DFT results

Ti4CP3 (P63/mmc) was studied in PBEsol, where its shear elastic modulus equals 91 GPa and its elastic modulus equals 230 GPa.

Sn8Te3S12Cl8 (P1) (no spin) was studied in r2SCAN+rVV10, where its V/N equals 28.7 A^3/atom.

Na3Li2Cu3Ti4O12 (P-1) was studied in r2SCAN+U, where its crystal density equals 4.21 g/cm³ and its energy above the convex hull of competing phases equals 2 meV atom⁻¹.

In4Al2S9 (P63cm) was studied in r2SCAN+rVV10, where its ΔH_f equals -0.88 eV per atom.

Ag3CuSi2Te6 (P-1) was studied in r2SCAN+rVV10, where its crystal density equals 5.68 g/cm³, its energy above the convex hull of competing phases equals 42 meV atom⁻¹ and its cohesive energy equals 3.22 eV per atom.

Within r2SCAN, KNa2Pb3Mg3In3Se12 (P2/m) (remark: without LO-TO splitting) is found to have a highest phonon wavenumber at q = 0 (without LO–TO splitting) of 216 1/cm.

Within r2SCAN, Nb2BS MAX phase is found to have a shear elastic modulus of 126 GPa and an elastic modulus of 309 GPa.

SbAsO3 (P21/c) was studied in HSE06, where its computed E_g equals 4.33 eV.

Within r2SCAN, AlB2 (P6/mmm) is found to have an rms electron velocity at the Fermi level of 15.27 10⁵ m/s, an intraband plasma frequency for a-axis polarisation of 8.41 eV, an ω_p,b of 8.41 eV and an intraband plasma frequency for c-axis polarisation of 10.52 eV.

Cs2RbO (P-3m1) was studied in r2SCAN, where its polarization contrast in reflectance at 633 nm equals 3 points.

Within r2SCAN+rVV10, Pb2YAgTe4 (Cmmm) is found to have an incompressibility of 47 GPa.

Within r2SCANh, YTiTaO6 (Cm) (remark: without LO-TO splitting) is found to have a highest phonon wavenumber at q = 0 (without LO–TO splitting) of 833 1/cm.